clean W(110), MoO2Br2 adsorbed on a full inhibitor layer of butanethiol (bound by BuSH → C4H9S* + ½ H2; 6.1 per nm²), 1.48 nm² cell; r2SCAN+rVV10 (remark: not checked against measurements; the adsorbed precursor is ionized, so this holds only at about one per cell); energy of molecular adsorption, with negative values meaning bound -0.79 eV
amorphous SiO₂ with 4.1 OH/nm², reaction Mo(CO)6 → Mo(CO)5* + CO at a full inhibitor layer of octylphosphonic acid (bound by OctPO3H2 + OH* → PC8H18O3* + H2O; 4.1 per nm²), less one molecule per cell,, 1.45 nm² cell, gas at 10 Pa; transition-state theory on rev-vdW-DF2//r2SCAN+rVV10 (remark: not checked against measurements; an unconfirmed saddle; one patch of a glass that a learned potential made; the reference layer relaxed to a lower form; the separated products may be too high; the slab has a lower form; with estimated vibrations); base-10 logarithm of the per-site net rate in s⁻¹ at 150 °C, assuming no competing reactions -21.2; base-10 logarithm of the per-site net rate in s⁻¹ at 250 °C, assuming no competing reactions -17.3; base-10 logarithm of the per-site net rate in s⁻¹ at 350 °C, assuming no competing reactions -14.6
amorphous HfO2 with 6.7 OH per nm², reaction C5H9O2* + H2O → tBuCOOH + OH* at a full inhibitor layer of pivalic acid (bound by tBuCOOH + OH* → C5H9O2* + H2O; 3.3 per nm²), 1.19 nm² cell; rev-vdW-DF2//r2SCAN+rVV10 (remark: r2SCAN+rVV10 missed its lab check on layers' densities and losses; a higher saddle may lie on the way; includes a rearrangement of the surface; one patch of a glass that a learned potential made); activation energy Ea referenced to the adsorbed state 1.01 eV
clean TiN(100), reaction AlHMe2 → C2H6Al* + H* (by C-H scission, on the surface's metal atoms; AlHMe2 = hydridodimethylaluminium) at a full inhibitor layer of butanethiol (bound by BuSH → C4H9S* + ½ H2; 5.6 per nm²), less one molecule per cell,, 1.78 nm² cell, gas at 10 Pa; transition-state theory on r2SCAN+rVV10 (remark: not checked against measurements; from a constrained structure, not a true saddle; the inhibitors move aside, over an unknown barrier; the reference layer relaxed to a lower form; with estimated vibrations); activation energy of the reaction from the adsorbed state, from the local Arrhenius slope at 250 °C 1.33 eV; log10 of the prefactor of the reaction from the adsorbed state in s⁻¹ at 250 °C 13.2; log10 of the surface reaction rate constant relative to the adsorbed state, k in s⁻¹, T = 250 °C 0.4; log10 of the reaction probability at 250 °C -8.1
clean Cu(111), dimethylbis(methylcyclopentadienyl)hafnium adsorbed, 1.48 nm² cell; RPBE//r2SCAN+rVV10 (remark: not checked against measurements); energy of molecular adsorption, with negative values meaning bound 0.63 eV
bare molybdenum(110) versus amorphous SiO₂, OH coverage 4.1 nm⁻², initial uptake of (2,4-dimethylpentadienyl)(ethylcyclopentadienyl)ruthenium with no inhibitor, precursor at 10 Pa; transition-state theory on rev-vdW-DF2//r2SCAN+rVV10 (no better than guessing on published processes) (remark: this method missed its lab check on sticking probabilities; first steps on ideal surfaces, not a film's selectivity; one patch of a glass that a learned potential made; the slab has a lower form; this approach missed its lab check on selectivity; uptake on Mo(110) may be too high; uptake on SiO2 is rough); log10 of the Mo(110)/SiO₂ uptake rate ratio at 250 °C 8.1; log10 of the Mo(110)/SiO₂ uptake rate ratio at 350 °C 6.6
product state of O-H* + Ru(cymene)(chd) → O-Ru(cymene)(chd·H)* on amorphous TiO₂ with 4.1 OH per nm², reaction Ru(cymene)(chd·H)* + H2 → RuH(cymene)* + chd·H2, 1.46 nm² cell; r2SCAN+rVV10 (remark: not checked against measurements; one patch of a glass that a learned potential made); reaction energy before product desorption, relative to the separated reactants 0.29 eV; energy of the separated products relative to the separated reactants 1.23 eV; overall reaction energy, separated reactants to separated products (annealed surface) 1.13 eV; desorption energy E_des of the gas-phase product 0.94 eV
hydroxylated h-La₂O₃(0001) with 10.0 OH nm⁻², reaction MoCl5 → MoCl4* + Cl*, 1.20 nm² cell; r2SCAN+rVV10 (remark: this method missed its lab check on barriers; a higher saddle may lie on the way; a lower path may exist; includes a rearrangement of the surface; other bonds change too; the slab has a lower form; the surface has many forms, and lower ones may exist); activation energy Ea referenced to the adsorbed state 0.32 eV
O-precovered Ru(0001) (θ = 0.25 ML, hcp hollows, 2×2 structure), reaction [C6H5N]H* + Hf(NMe2)4 → [C6H5N]Hf(NMe2)3* + HNMe2 (Hf(NMe2)4 = tetrakis(dimethylamido)hafnium) at a full inhibitor layer of aniline (bound by aniline → C6H6N* + ½ H2; 4.0 per nm²), 1.76 nm² cell, gas at 10 Pa; transition-state theory on optB88-vdW//r2SCAN+rVV10 (remark: not checked against measurements; from a constrained structure, not a true saddle; with estimated vibrations); log10 of the surface reaction rate constant relative to the adsorbed state, k in s⁻¹, T = 250 °C -30.4
clean Mo(110), reaction Mo(MeCp)(CO)2(NO) → O* + C8H7MoNO2* (Mo(MeCp)(CO)2(NO) = dicarbonyl(methylcyclopentadienyl)(nitrosyl)molybdenum) at a full inhibitor layer of aniline (bound by aniline → C6H6N* + ½ H2; 2.6 per nm²), less one molecule per cell,, 1.54 nm² cell; r2SCAN+rVV10 (remark: not checked against measurements); TS energy relative to separated reactants -6.26 eV; activation energy Ea referenced to the adsorbed state 0.08 eV; inhibitor-induced shift in transition-state energy (inhibited minus uninhibited surface, each at its best site) 0.52 eV; reaction energy before product desorption, relative to the separated reactants -9.93 eV
amorphous Si3N4 with 4.3 NH2 and 4.3 NH per nm², carrying the product of N-H* + MoO2(acac)2 → N-MoO2(acac)* + Hacac, H2 adsorbed, 2.33 nm² cell, gas at 10 Pa; transition-state theory on optB88-vdW//r2SCAN+rVV10 (remark: not checked against measurements; one patch of a glass that a learned potential made; the precursor's own reaction is doubtful; the reference surface relaxed to a lower form; the slab has a lower form); log10 of the equilibrium site occupancy (fraction of sites) by the intact molecule at 250 °C, neglecting reactions -7.3
amorphous Al₂O₃ with 7.2 OH/nm², reaction O-H* + MoF6 → O-MoF5* + HF at a full inhibitor layer of butylphosphonic acid (bound by BuPO3H2 + OH* → PC4H10O3* + H2O; 5.4 per nm²), less one molecule per cell,, 1.11 nm² cell; r2SCAN+rVV10 (remark: not checked against measurements; one patch of a glass that a learned potential made; the reference layer relaxed to a lower form; the slab has a lower form); inhibitor-induced shift in transition-state energy (inhibited minus uninhibited surface, each at its best site) 0.70 eV